First-principles data

We ran DFT-PBEsol on CsRbAsBr5 (space group Imm2) and found that its ⟨ε∞⟩ is 3.566 and its long-wavelength refractive index n∞ averaged over polarisation directions is 1.888.
When Li2GaRhO4 (lithium gallium rhodium oxide) (space group #10) is calculated with N12, the ⟨ε∞⟩ is 4.936 and the long-wavelength refractive index n∞ averaged over polarisation directions is 2.222.
We ran r2SCAN+D3(BJ) on YInGe2O7 (space group #5) and found that its ⟨ε∞⟩ is 3.438 and its long-wavelength refractive index n∞ averaged over polarisation directions is 1.854.
When SrCaRuH6 (strontium calcium ruthenium hydride) (space group #216) is calculated with DFT (LDA), the ⟨ε∞⟩ is 4.804, the long-wavelength refractive index n∞ averaged over polarisation directions is 2.192 and the Δn (ne − no) is 0.000.